Computed values

* Si3As4 (space group P31c), -2.4% biaxial strain in the (0001) plane: PET-MAD-S 1.6+D3(BJ) (machine-learned potential) (remark: without LO-TO splitting) highest phonon wavenumber at q = 0 (without LO–TO splitting) 448 cm⁻¹
* gallium monosulfide, two-dimensional crystal: PBE (remark: without LO-TO splitting) highest phonon wavenumber at q = 0 (without LO–TO splitting) 346 cm⁻¹
* CoFe (space group P-6m2), -0.5% biaxial strain in the (0001) plane: MEAM (force field) (remark: without LO-TO splitting) highest phonon wavenumber at q = 0 (without LO–TO splitting) 310 cm⁻¹
* cubic SiPb (space group Fm$\bar{3}$m): PBE (remark: without LO-TO splitting) highest phonon wavenumber at q = 0 (without LO–TO splitting) 171 cm⁻¹